Calculated properties

Within CCSD(T) with measured sublimation enthalpies, the reaction Ir(hfac)(CO)2(g) + 7 H2O(g) → Ir(s) + CF3CHO(g) + 5 CO2(g) + 11/2 H2(g) + 3 HF(g) (hfac: hexafluoroacetylacetonate) is found to have a reaction enthalpy ΔH at T = 298 K of 0.53 eV. Within rev-vdW-DF2, an ordered monolayer of the sulfonic acid C10H5F17O3S (R-SO3H → RSO3* + ½ H2, R = 1H,1H,2H,2H-perfluorodecyl) on bare Cu(100) (2.25 molecules per nm², 1 per cell) (remark: this kind of calculation missed its lab check; such changes were mostly too negative) is found to have a work function shift relative to the uncoated surface of -1.05 eV.